Calculated properties

compound	case	method	¹³C Fermi contact term a [MHz]	¹³C anisotropic hyperfine parameter b (A∥ = a + 2b) [MHz]	N↑ − N↓ in the atom's Voronoi cell [electrons]
beta-silicon carbide	C self-interstitial (C<sub>i</sub>), 3C polytype, charge +1, spin 1/2, about D2 symmetry, nucleus: C with 1 C at 1.31 Å and 2 Si at 1.83 Å, part of the defect and with the most spin, mean of 2 alike	DD-PBE0 on HSE06 geometries	14.9	38.3	0.343